Compound; Space group; System; Functional; Voigt–Reuss–Hill shear modulus [GPa]; Polycrystalline Young's modulus (Hill) [GPa]; Stiffness matrix element C11 [GPa]; Stiffness matrix element C12 [GPa]; Stiffness matrix element C13 [GPa]; Stiffness matrix element C33 [GPa]
rhombohedral NaBiO3 (sodium metabismuthate); R3c, no. 161; cell parameters taken from NaNbO3; MACE-MPA-0 (machine-learned potential); 48.14; 130.4; 223.3; 126.9; 120.9; 175.6